DFT results

crystal & symmetry & theory & calculated band-gap energy [eV] \\
\hline
KTlTe2 & I4/mcm & hybrid DFT (HSE06) & 0.80 \\
Hf3Co2Au3 & P-62m & HSE12s & 0.00 \\